compound	case	method	remark	result
clean Al(111)	Al atom (bonded to O and 2 C) of intact adsorbed AlMe2(OiPr), 0.91 nm⁻² coverage	r2SCAN ΔSCF on r2SCAN+rVV10 geometries	its lab check passed, but had no case like this	EB(Al 2p3/2) (EF = 0, calibrated to one experimental line) 72.95 eV; ΔEB(Al 2p3/2) relative to the substrate line 0.30 eV; initial-state Al 2p3/2 chemical shift referenced to the substrate signal -0.61 eV; final-state (screening) contribution to the Al 2p3/2 binding energy shift from the substrate line 0.91 eV
(0001)-oriented AlN with three-quarters of a monolayer of fluorine atoms, referenced to the topmost aluminum layer	surface Al atom (bonded to 3 N, and to Cl of the adsorbate; 1.7 Å below the adsorbate-free surface's top heavy atom; one of 2 alike) beside intact adsorbed TiCl4, 1.00 nm⁻² coverage	HSE06 ΔSCF on r2SCAN+rVV10 geometries	its lab check passed, but had no case like this; the slab has an unscreened polarization field; the slab's own field lowers the top's lines by roughly 0.55 eV against the substrate's; its calibration, in a metal, may not carry over; a bond of the surface opens	Al 2p3/2 binding energy (referenced to the vacuum level of the adsorbate-free surface, calibrated to one measured line) 80.34 eV